Simulation summary

HSE06 + SOC gives epsilon-Ag2V4O11 an intrinsic conductivity normalised by the relaxation time τ at 900 K of 0.00013 ×10¹⁸ per Ω m s.

DFT (r2SCAN) predicts that La3NiGaS7 in P63 (evaluated at temperature T = 300 K) has a frequency at 50% cumulative lattice thermal conductivity for 100 nm grains of 43 cm⁻¹ and a frequency at 90% cumulative lattice thermal conductivity for 100 nm grains of 109 cm⁻¹.

DFT (r2SCAN) predicts that CaSF in Cmce has a highest lattice vibrational frequency of 510 cm⁻¹, a ⟨ω_ph⟩ of 226 cm⁻¹, a Debye temp. (from avg. phonon frequency) of 434 K, a largest gap in the vibrational density of states (VDOS) of 77 cm⁻¹, an energy of zero-point lattice vibrations of 42.1 meV per atom and a specific heat c_v at 298 K of 0.736 kJ/(kg K).

DFT (r2SCAN) predicts that Cu2MgIn2S5 in Cm has a max. thickness-shear k² of 3.1 %, a maximum e_31,f of a clamped film of 0.33 C/m2 and a maximum energy harvesting figure of merit of 1.2 GPa.